Simulation summary

rev-vdW-DF2 predicts that the band of the O-H stretch of hydrogen-bonded OH bonded to Hf and Si (mixed with the O-H stretch of hydrogen-bonded OH bonded to Si; one mode per cell) at the reacting site after the step O-HfI3* + H2O → O-HfI2(OH)* + HI (earlier: HfI4 binds at O-H and loses I as HI) on OH-terminated α-cristobalite SiO$_2$(101) with 4.9 single Si-OH groups per nm² (in-plane cell area of 1.6 nm²) (remark: the product may have lower forms) has a mean length of the bonds involved in the stretch of 0.994 angstrom.